Calculated properties

| compound | symmetry | theory | electronic density of states near the Fermi level (within about 0.2 eV) [states/eV per atom] | ⟨vF⟩ [10⁵ m/s] |
|---|---|---|---|---|
| AlCuNiRu | P4mm, tetragonal | PBEsol | 0.981 | 2.905 |